When SnRuSe4 (Cmmm, no. 65) is calculated with MACE-MPA-0 (machine-learned potential), the formation energy per atom is -0.1 eV/atom.
We ran PBE on SnNiPF (P4/mmm) and found that its a-axis length is 3.935 Å, its unit-cell parameter c is 4.489 Å, its crystallographic density Dx is 5.432 g/cc, its mean distance to the closest neighbouring atom is 2.244 Å, its shortest Sn nearest-neighbour distance is 2.244 Å and its maximum first-shell bond length around tin is 2.244 Å.
We ran PBE on a nanosheet of Sb2S3 (-0.8% uniaxial strain along a shortest lattice vector) and found that its energy relative to the unstrained structure is 0.495 meV atom⁻¹ and its σ2D (uniaxial, tensile positive) is -0.582 N/m.
We ran PBEsol on Pd5CuSn2 (Pmm2, no. 25) and found that its atomic volume is 15 Å3/atom.
When Hf5As5O2 (C2/m, no. 12) is calculated with PBEsol, the mean first-shell distance at the As site is 2.771 Å.
We ran optB88-vdW on HfGeO4 (I41/a) (+4.5% shear strain between [100] and [001]) and found that its computed minimum direct band gap is 4.414 eV.
We ran PBE on La2O3 (P6/mmm, no. 191) (remark: doubtful: it includes the strain energy of another functional's geometry) and found that its energy per atom referenced to the Ia-3 structure is 233.5 meV atom⁻¹.
When BaSrTi2O6 (Amm2, no. 38) (-1.5% uniaxial strain along [001]) is calculated with PBEsol, the atomic volume is 12 Å3/atom.
We ran HSE06@PBE on GeSiO4 (P21212) (-1.2% biaxial strain in the (100) plane) and found that its computed minimum direct band gap is 5.587 eV.
We ran PBE on Ta10Ge3Si3 (Fmm2, no. 42) (+1.6% uniaxial strain along [100]) and found that its atomic volume is 17 Å3/atom.
In the lab, Ru2Ge3 (P-4c2) shows a band gap of 0.34 eV (tetragonal high-temperature phase, high-temperature phase, gap derived from resistivity, resistivity vs temperature). We ran HSE06@PBE on Ru2Ge3 (P-4c2, no. 116) and found that its computed electronic band gap is 0.8 eV.
When In2NAs (R3m, no. 160) is calculated with PBEsol, the atomic volume is 21 Å3/atom.